Simulation summary

The (010) surface of BiSb3S2Te4 [Cm] (8.3 Å film) was studied in LDA, where its surface energy equals 0.41 J m⁻².